{"formula": "Ti(0001) with its terrace covered by 3.4 I per nm²", "case": "etch step *TiI2 + *I → TiI3(g) (the Ti is an adatom, and takes I from the terrace), 1.19 nm² surface cell", "xc": "r²SCAN+rVV10", "remark": "not checked against measurements; r2SCAN+rVV10's magnetism here may be an artefact; the product is barely a minimum", "E_rxn to the adsorbed product state [eV]": 0.44}